1. HfNiSi4V2 (space group Pm): r2SCAN formation energy -0.4 eV/atom
2. Br5ScSn (space group Immm): PBEsol formation energy -1.3 eV/atom